vdW-DF3-opt2 gives trigonal C1 N1 P2 Ti4 (space group P-3m1) a calculated electronic band gap of 0.00 eV.

HSE06 hybrid DFT gives the (100) surface of YTe2 (space group P4/nmm) (19.7 Å film) a calculated electronic band gap of 0.00 eV.

DFT-LDA predicts that NiAlS2 (space group I-42d) has a calculated electronic band gap of 0.00 eV.

r2SCAN meta-GGA gives the (11-20) surface of Na3LaCl6 (space group R-3) (10.5 Å film) a calculated electronic band gap of 4.21 eV.

r2SCAN+rVV10 gives the (001) surface of Sc4FeTe (space group C2/c) (7.6 Å film) a calculated electronic band gap of 0.00 eV.

HSE06 hybrid DFT predicts that a (010) thin film of Au1 Pd6 Zn2 (~11 Å thick ({001} of the parent tetragonal lattice), outermost Pd replaced by Cu) has a calculated electronic band gap of 0.00 eV.

HSE12 gives tetragonal As4 Mg2 Si1 Sn1 (space group I-4) a calculated electronic band gap of 2.18 eV.

HSEsol predicts that a free-standing 2D crystal of monoclinic Al3 B5 N5 P3 (space group Cm) (layer count 2) (remark: doubtful: the cell may not be fully relaxed) has a calculated electronic band gap of 1.38 eV.